DFT results

[r2SCAN+U] NiFeV4O12 [#5]: calculated electronic band gap = 1.23 eV
[DFT-r2SCAN] D8m W5Si3, (001)-oriented surface: surface energy σ = 2.44 J/m2
[r2SCAN+rVV10] NiAs-type MgTe, (21-30)-oriented surface: surface energy σ = 0.60 J/m2
[DFT-r2SCAN] YMgCu4 [F-43m], (331) surface: surface energy σ = 1.50 J/m2
[DFT-r2SCAN] Al2Ge2O7 [#15], (11-2)-oriented surface: surface energy σ = 1.41 J/m2
[DFT-HSE06] Ca2SiB2O7 [P-421m]: calculated minimum direct band gap = 7.86 eV
[DFT-HSE06] Ca2Si5N8 [#9]: calculated minimum direct band gap = 4.88 eV
[DFT-HSE06] cubic perovskite BaNbO3 [#221]: calculated electronic band gap = 0.00 eV
[DFT-r2SCAN] Ti6VO12 [#148]: bulk modulus = 198 GPa
[DFT-r2SCAN] V3SiC2 [#194], interstitial B atom (B_i): B binding energy (one added atom) = -1.23 eV, excess volume of the cell with one added B atom over the pristine cell = 2.8 Å³, ΔM_tot of the cell on adding one B atom = 2.32 μB
[DFT-r2SCAN] Co3Pt4 [#139]: total magnetic moment per atom = 1.05 μB per atom
[DFT-r2SCAN] MnFe3Si4 [#146], (3-1-21)-oriented surface: surface energy σ = 2.01 J/m2
[DFT-r2SCAN] Y3Ni6Ga2 [Im-3m], (110) surface, no spin: surface energy σ = 1.47 J/m2
[DFT-r2SCAN] V2O5 [Pmmn], (001) surface: surface energy σ = 0.13 J/m2
[DFT-r2SCAN] Fe5Co4Ge [#166], elements: metals: lowest formation energy of an AB + BA antisite defect pair = -0.04 eV
[DFT-r2SCAN] SrPtBi2 [#129], (101)-oriented surface, slab: large: r2SCAN-calculated adsorption energy E_ads for CO = -1.19 eV
[B3LYP] Au2S [#224]: calculated minimum direct band gap = 3.21 eV, calculated SOC-corrected band gap = 2.89 eV, ρ = 8.98 g/cm^3 [observed: Au2S (cubic, Pn-3m): density 11 g/cm³ (298 K)]
[DFT-r2SCAN] KAsSe2 [#9], (010)-oriented surface: VBM depth below vacuum = 4.72 eV
[DFT-r2SCAN] Fe3ZnSb8 [#10], (212)-oriented surface: workfunction = 4.62 eV
[DFT-r2SCAN] CaGa2Si2O8 [C2/c]: total magnetic moment per atom = 0.00 μB per atom
[DFT-r2SCAN] eta-carbide W4Ni2C: total magnetic moment per atom = 0.00 μB per atom
[DFT-HSE06] chalcopyrite MgGeP2: enthalpy of formation = -0.39 eV/atom
[r2SCAN, with faces that a learned potential relaxed and DFT didn't] hexagonal BaFeO3: E_f (5 nm NP, from slabs relaxed by MLIP, not DFT) = -2.134 eV/atom
[DFT-HSE06] Sr5Ti2N6 [#15]: enthalpy of formation = -1.10 eV/atom